First-principles data

1. Cs₂SnBrCl₂I₃ (Cm): PBEsol+D3 (remark: doubtful: it includes the strain energy of another functional's geometry) Cs₂SnCl₃I₃–Cs₂SnBr₃I₃ mixing energy (Fmm2 endmembers as reference) 0.201 meV/atom